Computed values

C2 Ge2 Sn1 V3 in No. 25 | DFT-PBEsol | net magnetization: 0.2 μB/atom
alpha-Sr2VO4 in I4/mmm | DFT (LDA) | net magnetization: 0.1 μB/atom
CsCl-type iron monoaluminide | DFT (r2SCAN) | net magnetization: 0.4 μB/atom
Mn1 Pt1 Te4 in No. 10 | r²SCAN+SOC (remark: not the ground state) | net magnetization: 0.6 μB/atom